* Ga4 Sc3 Zn2 [No. 12]: DFT-r2SCAN maximum ρλ over the transport axes 16.4 ×10⁻¹⁶ Ω m²
* CuIn2Se2S2 [C2]: r2SCAN+rVV10 Cu magnetic moment 0.19 μ_B, Se magnetic moment 0.07 μ_B, S magnetic moment 0.04 μ_B